dissociation step *Al(CH3)3 → *Al(CH3)2 + *CH3 on Br/Mo(110) with 5.3 Br atoms per nm² already on the surface, slab cell with a surface area of 1.12 nm² by harmonic transition-state theory on RPBE//rev-vdW-DF2 (remark: the layer rearranges into a higher form than its reference, and a lower one may exist; an adsorbed state may be short-lived; may be too fast, as any rise to the separated fragments isn't counted; the reactant is unbound in this method, so this means little) -> log10 of the forward rate constant in s⁻¹ at 200 °C 10.4, log10 of the forward rate constant in s⁻¹ at 300 °C 10.8, log10 of the forward rate constant in s⁻¹ at 400 °C 11.0
NH(a) → H(a) + N(a) dissociation step on the Si-terminated Mo3Si(110) facet by harmonic transition-state theory on RPBE//rev-vdW-DF2 -> log10 of the forward rate constant in s⁻¹ at 200 °C -0.3, log10 of the forward rate constant in s⁻¹ at 300 °C 2.1, log10 of the forward rate constant in s⁻¹ at 400 °C 3.8, log10 of the site-normalized backward rate constant in s⁻¹ at unit coverages, 300 °C 8.2
elementary step IrF6* + Si* → IrF5* + SiF* on Ir(211) by harmonic transition-state theory on rev-vdW-DF2 (remark: this method missed its lab check on barriers) -> log10 k_fwd (s⁻¹ per site, unit coverages) at 200 °C 9.7, log10 k_fwd (s⁻¹ per site, unit coverages) at 300 °C 10.2, log10 k_fwd (s⁻¹ per site, unit coverages) at 400 °C 10.6, log10 of the site-normalized backward rate constant in s⁻¹ at unit coverages, 300 °C -13.9
fragmentation of adsorbed CHCN into CH and CN adspecies on Al-terminated RuAl(100) by harmonic transition-state theory on RPBE//rev-vdW-DF2 -> log10 of the forward rate constant in s⁻¹ at 200 °C -10.0, log10 of the forward rate constant in s⁻¹ at 300 °C -6.0, log10 of the forward rate constant in s⁻¹ at 400 °C -3.2, log10 of the site-normalized backward rate constant in s⁻¹ at unit coverages, 300 °C -0.5
reaction cod* → cyclo[CH2CH2CHCHCH2CHCHCH]* + H* on Si-terminated PtSi(011) (axes b < a < c), cod: 1,5-cyclooctadiene by harmonic transition-state theory on RPBE//rev-vdW-DF2 -> log10 of the forward rate constant in s⁻¹ at 200 °C -5.1, log10 of the forward rate constant in s⁻¹ at 300 °C -2.1, log10 of the forward rate constant in s⁻¹ at 400 °C 0.0, log10 of the reaction probability per incident gas molecule at 300 °C -12.1
*CH3CH2CH2 → *CH3CH2CH + *H on the Co/Si-terminated CoSi(100) facet by harmonic transition-state theory on rev-vdW-DF2 (remark: this method missed its lab check on barriers) -> log10 of the forward rate constant in s⁻¹ at 200 °C 8.0, log10 of the forward rate constant in s⁻¹ at 300 °C 8.9, log10 of the forward rate constant in s⁻¹ at 400 °C 9.6, log10 of the site-normalized backward rate constant in s⁻¹ at unit coverages, 300 °C 11.7
decomposition of surface-bound WO(C2H5)Cl3 to surface-bound WO(C2H4)Cl3 and hydrogen adatom on W(110) by harmonic transition-state theory on r2SCAN+rVV10//rev-vdW-DF2 (remark: the same calculation in rev-vdW-DF2 missed its lab check on barriers) -> log10 of the forward rate constant in s⁻¹ at 200 °C 4.5, log10 of the forward rate constant in s⁻¹ at 300 °C 5.7, log10 of the forward rate constant in s⁻¹ at 400 °C 6.5
formation of Al(N(CH3)2)* and H* from AlH(N(CH3)2)* on the IrAl(110) surface terminated by Al and Ir atoms by harmonic transition-state theory on optB88-vdW//rev-vdW-DF2 (remark: the same calculation in rev-vdW-DF2 missed its lab check on barriers; a bond is so stretched that an adsorbate may be little more than its pieces) -> log10 of the forward rate constant in s⁻¹ at 200 °C 11.9, log10 of the forward rate constant in s⁻¹ at 300 °C 12.2, log10 of the forward rate constant in s⁻¹ at 400 °C 12.4
reaction Ta((CH3)3CN)(N(CH3)2)* → Ta(N(CH3)2)* + (CH3)3CN* on N-terminated ε-TaN(10-11) by harmonic transition-state theory on r2SCAN+rVV10//rev-vdW-DF2 (remark: the same calculation in rev-vdW-DF2 missed its lab check on barriers; the saddle has no imaginary mode on a rigid slab) -> log10 of the forward rate constant in s⁻¹ at 200 °C 2.7, log10 of the forward rate constant in s⁻¹ at 300 °C 4.6, log10 of the forward rate constant in s⁻¹ at 400 °C 5.9, log10 of the site-normalized backward rate constant in s⁻¹ at unit coverages, 300 °C 5.4
reaction Rh(acac)3* → Rh(CH3C(O)CHC(CH2)O)(acac)2* + H* on Rh(111) precovered with 3.8 CO per nm², 1.57 nm² cell, acac: acetylacetonate by harmonic transition-state theory on RPBE//rev-vdW-DF2 (remark: the barrier may be too high, as the path starts above the reactants' lowest state; may be too fast, as any rise to the separated fragments isn't counted; the reactant is unbound in this method, so this means little) -> log10 of the forward rate constant in s⁻¹ at 200 °C 13.0, log10 of the forward rate constant in s⁻¹ at 300 °C 13.1, log10 of the forward rate constant in s⁻¹ at 400 °C 13.1
elementary step CH2C(CH)O* + O* → CH2C(C)O* + OH* on Ru(0001) by harmonic transition-state theory on r2SCAN+rVV10//rev-vdW-DF2 (remark: the same calculation in rev-vdW-DF2 missed its lab check on barriers) -> log10 k_fwd (s⁻¹ per site, unit coverages) at 200 °C -3.1, log10 k_fwd (s⁻¹ per site, unit coverages) at 300 °C -0.2, log10 k_fwd (s⁻¹ per site, unit coverages) at 400 °C 1.8, log10 of the site-normalized backward rate constant in s⁻¹ at unit coverages, 300 °C 3.6
surface decomposition of (CH3)3CN* to CH3C(CH2)(CH3)N* + H* on the Si termination of tetragonal-phase MoSi2(112) by harmonic transition-state theory on r2SCAN+rVV10//rev-vdW-DF2 (remark: the same calculation in rev-vdW-DF2 missed its lab check on barriers) -> log10 of the forward rate constant in s⁻¹ at 200 °C -4.8, log10 of the forward rate constant in s⁻¹ at 300 °C -1.7, log10 of the forward rate constant in s⁻¹ at 400 °C 0.5
SiF2* -> SiF* + F* on δ-Ni2Si(100) with Ni termination, in the b < a < c setting by harmonic transition-state theory on optB88-vdW//rev-vdW-DF2 (remark: the same calculation in rev-vdW-DF2 missed its lab check on barriers) -> log10 of the forward rate constant in s⁻¹ at 200 °C 2.7, log10 of the forward rate constant in s⁻¹ at 300 °C 4.4, log10 of the forward rate constant in s⁻¹ at 400 °C 5.6, log10 of the site-normalized backward rate constant in s⁻¹ at unit coverages, 300 °C 8.9, log10 of the reaction probability per incident gas molecule at 300 °C 0.0
dissociation of adsorbed AlH2Cl into AlHCl* and H* on Al-terminated Al3Ta(110) by harmonic transition-state theory on r2SCAN+rVV10//rev-vdW-DF2 (remark: the same calculation in rev-vdW-DF2 missed its lab check on barriers) -> log10 of the forward rate constant in s⁻¹ at 200 °C 5.6, log10 of the forward rate constant in s⁻¹ at 300 °C 7.1, log10 of the forward rate constant in s⁻¹ at 400 °C 8.1, log10 of the reaction probability per incident gas molecule at 300 °C 0.0
decomposition of adsorbed cyclo[CCH2CHCHCHCH2CH2CH] to adsorbed cyclo[CCHCH2CH2CHCHCHCH] and adsorbed H on Si-terminated IrSi(011) (cell axes b < a < c) by harmonic transition-state theory on RPBE//rev-vdW-DF2 -> log10 of the forward rate constant in s⁻¹ at 200 °C 9.1, log10 of the forward rate constant in s⁻¹ at 300 °C 9.8, log10 of the forward rate constant in s⁻¹ at 400 °C 10.3, log10 of the site-normalized backward rate constant in s⁻¹ at unit coverages, 300 °C 12.2
Al(CH3CH(CH3)O)I2(ad) → AlI2(ad) + CH3CH(CH3)O(ad) on γ-TiAl(110) (Al termination) by harmonic transition-state theory on RPBE//rev-vdW-DF2 -> log10 of the forward rate constant in s⁻¹ at 200 °C 4.9, log10 of the forward rate constant in s⁻¹ at 300 °C 6.4, log10 of the forward rate constant in s⁻¹ at 400 °C 7.4, log10 of the site-normalized backward rate constant in s⁻¹ at unit coverages, 300 °C 7.7, log10 of the reaction probability per incident gas molecule at 300 °C -0.2
reaction Co(acac)3* → Co(acac)2* + acac* on Si-terminated CoSi2(111), acac: acetylacetonate by harmonic transition-state theory on r2SCAN+rVV10//rev-vdW-DF2 (remark: the same calculation in rev-vdW-DF2 missed its lab check on barriers; DFT didn't follow the whole path) -> log10 of the forward rate constant in s⁻¹ at 200 °C 3.2, log10 of the forward rate constant in s⁻¹ at 300 °C 5.1, log10 of the forward rate constant in s⁻¹ at 400 °C 6.4, log10 of the site-normalized backward rate constant in s⁻¹ at unit coverages, 300 °C -7.8, log10 of the reaction probability per incident gas molecule at 300 °C -5.0
reaction of Al(CH3CH(CH2)CH3)3I* with ScI2* to give Al(CH3CH(CH2)CH3)2I* and Sc(CH3CH(CH2)CH3)I2* on the Al/Sc-terminated (111) surface of Al3Sc by harmonic transition-state theory on optB88-vdW//rev-vdW-DF2 (remark: the same calculation in rev-vdW-DF2 missed its lab check on barriers; an adsorbate has partly split; the saddle is only one stage's, and another may be higher; the barrier may be too low, as DFT didn't follow the whole path; DFT didn't follow the whole path) -> log10 k_fwd (s⁻¹ per site, unit coverages) at 200 °C 9.9, log10 k_fwd (s⁻¹ per site, unit coverages) at 300 °C 10.4, log10 k_fwd (s⁻¹ per site, unit coverages) at 400 °C 10.7, log10 of the site-normalized backward rate constant in s⁻¹ at unit coverages, 300 °C 3.3
reaction Co(Cp)* → Co(cyclo[CCHCHCHCH])* + H* on Al/Co-terminated CoAl(110) by harmonic transition-state theory on r2SCAN+rVV10//rev-vdW-DF2 (remark: the same calculation in rev-vdW-DF2 missed its lab check on barriers; the energy of spin polarization is rev-vdW-DF2's; the slab's lower magnetic state isn't used) -> log10 of the forward rate constant in s⁻¹ at 200 °C 3.0, log10 of the forward rate constant in s⁻¹ at 300 °C 4.6, log10 of the forward rate constant in s⁻¹ at 400 °C 5.7, log10 of the site-normalized backward rate constant in s⁻¹ at unit coverages, 300 °C 5.8
cyclo[C(CH2CH3)(SiCl)CHCHCHCH]* → cyclo[C(CH2CH3)(Si)CHCHCHCH]* + Cl* on Ni/Si-terminated NiSi(111) by harmonic transition-state theory on rev-vdW-DF2 (remark: this method missed its lab check on barriers; the surface itself rearranges; the barrier may be too low, as DFT didn't follow the whole path) -> log10 of the forward rate constant in s⁻¹ at 200 °C 6.5, log10 of the forward rate constant in s⁻¹ at 300 °C 7.6, log10 of the forward rate constant in s⁻¹ at 400 °C 8.3, log10 of the site-normalized backward rate constant in s⁻¹ at unit coverages, 300 °C 3.2
reaction Cu(acac)2* → Cu(CH3C(O)CHC(CH2)O)(acac)* + H* on Al-terminated θ-CuAl2(001) precovered with 5.5 C2H5 per nm², 1.83 nm² cell, acac: acetylacetonate by harmonic transition-state theory on RPBE//rev-vdW-DF2 (remark: the surface itself rearranges; it may split as it lands; the layer rearranges into a higher form than its reference, and a lower one may exist; may be too fast, as any rise to the separated fragments isn't counted; the reactant is unbound in this method, so this means little) -> log10 of the forward rate constant in s⁻¹ at 200 °C -37.1, log10 of the forward rate constant in s⁻¹ at 300 °C -29.1, log10 of the forward rate constant in s⁻¹ at 400 °C -23.5
surface decomposition of SiFI2* to SiFI* + I* on the Si termination of tetragonal-phase WSi2(112) by harmonic transition-state theory on r2SCAN+rVV10//rev-vdW-DF2 (remark: the same calculation in rev-vdW-DF2 missed its lab check on barriers; the surface itself rearranges) -> log10 of the forward rate constant in s⁻¹ at 200 °C 12.3, log10 of the forward rate constant in s⁻¹ at 300 °C 12.3, log10 of the forward rate constant in s⁻¹ at 400 °C 12.3, log10 of the site-normalized backward rate constant in s⁻¹ at unit coverages, 300 °C 8.7
reaction TiCpCl2* → TiCpCl* + Cl* on N/Ti-terminated TiN(100) by harmonic transition-state theory on optB88-vdW//rev-vdW-DF2 (remark: the same calculation in rev-vdW-DF2 missed its lab check on barriers) -> log10 of the forward rate constant in s⁻¹ at 200 °C 4.6, log10 of the forward rate constant in s⁻¹ at 300 °C 6.0, log10 of the forward rate constant in s⁻¹ at 400 °C 7.1, log10 of the site-normalized backward rate constant in s⁻¹ at unit coverages, 300 °C 10.2
reaction MoH2Cp2* → MoH2(cyclo[CCHCHCHCH])(Cp)* + H* on Si-terminated Mo5Si3(110) by harmonic transition-state theory on optB88-vdW//rev-vdW-DF2 (remark: the same calculation in rev-vdW-DF2 missed its lab check on barriers; the saddle has no imaginary mode on a rigid slab) -> log10 of the forward rate constant in s⁻¹ at 200 °C 4.3, log10 of the forward rate constant in s⁻¹ at 300 °C 5.8, log10 of the forward rate constant in s⁻¹ at 400 °C 6.8, log10 of the site-normalized backward rate constant in s⁻¹ at unit coverages, 300 °C -1.8, log10 of the reaction probability per incident gas molecule at 300 °C 0.0